r2SCAN ΔSCF on r2SCAN+rVV10 geometries run on fluorinated monoclinic HfO2(001), with 7.6 bridging F per nm², O atom (bonded to C, and to Hf of the surface) of intact adsorbed acetic acid, coverage 0.95 per nm² (remark: its lab check passed, but had no case like this; one of several forms of this termination; the surface is metastable, as it has a lower form) finished: O 1s binding energy (referenced to the vacuum level of the adsorbate-free surface, calibrated to one measured line) = 538.41 eV, O 1s chemical shift referenced to the substrate's own O 1s line = 1.97 eV, O 1s initial-state shift vs. the substrate line = 0.62 eV, screening component of the substrate-referenced oxygen 1s binding-energy shift = 1.35 eV